First-principles data

Task: estimate the HSE06 on r2SCAN geometries result for an O atom (bonded to 2 In, 1 Ga and 1 Zn at 1.86 to 2.31 Å) in amorphous InGaZnO4 of low density (4.75 g/cm³) (defect-free, quenched sample 5) (remark: such values missed their lab check; a learned potential made the glass).
Answer: ¹⁷O quadrupole coupling C_Q (eQV_zz/h) -2.11 MHz